{"compound": "Mn substituting for Co at the coincidence interface of B20 CoSi(001) with O-terminated α-quartz SiO2(0001)", "system": "most stable site, one solute atom per 1.54 nm², matched at 8:7 surface cells, rotated by 0°, SiO2 strained by 2.9% and 1.8%", "method": "DFT-r2SCAN", "remark": "an idealized interface, with no sites tried inside the SiO2; the partner has distorted; r2SCAN probably overstates its magnetism; the host has moments that may be an artifact; the interface was relaxed in a higher electronic state", "shortest Mn–O interatomic distance involving the solute [Å]": 2.12, "shortest Mn–Si interatomic distance involving the solute [Å]": 2.50, "shortest Mn–Co interatomic distance involving the solute [Å]": 2.66, "Q_Bader(Mn solute) [e]": 0.86, "Hirshfeld magnetic moment of the Mn solute [μ_B]": 3.76, "Voronoi volume of the Mn solute [Å^3]": 15.6}